| Crystal | Space group | Case | Method | Electron affinity [eV] |
|---|---|---|---|---|
| BaSiSe₃ | C2/m, No. 12 | (0 0 1) face, 5.3 Å thick film | rev-vdW-DF2 | 2.79 |